Calculated properties

Task: estimate the HSE06 result for the (11-20) surface of CsLi2BiBr6 (R-3) (10.4 Å film).
Answer: surface formation energy 0.13 J/m2

Task: estimate the HSE06 result for cubic Rh3Ga(111) (Pm-3m) (10.9 Å thick film).
Answer: calculated energy band gap 0.00 eV

Task: estimate the HSE06 result for Ga at the Ge position in clinopyroxene CoGeO3 (1-in-8 replacement).
Answer: calculated largest spacing between adjacent energy levels near the Fermi level 1.154 eV, calculated HOMO-LUMO energy gap ΔE_HL 0.691 eV, cell spin magnetic moment 25 μB and highest spin magnetic moment among all atomic sites 3.099 μB

Q: What does HSE06 give for the (100) surface of Na3Tl2Br5 (C2/m) (6.3 Å film)?
A: The surface formation energy is 0.19 J/m2.

Task: estimate the LDA result for Zn at the Mo position in MoO3-II (P2_1/m) (x_Zn = 12.5%).
Answer: cell spin magnetic moment 4 μB and highest spin magnetic moment among all atomic sites 1.560 μB

Task: estimate the r²SCAN result for Zn at the Cu position in tetragonal Cu6SnWSe8 (I-4m2) (1-in-12 replacement) (remark: doubtful: the moment doesn't fit the electron count, so bands are partly filled on this k-mesh).
Answer: cell spin magnetic moment 0.889 μB and highest spin magnetic moment among all atomic sites 0.495 μB

Task: estimate the SOGGA result for a neutral O interstitial in hexagonal TaNi6Ga (P-6m2) (24 atoms per supercell, pure elements as reference) (remark: doubtful: it includes the strain energy of another functional's geometry).
Answer: ΔE_f -0.43 eV

Task: estimate the r²SCAN result for zinc-blende CdS (F-43m).
Answer: lattice constant a 5.878 Å
In the lab, CdS (F-43m) shows a = 5.82 Å (zincblende, synthetic).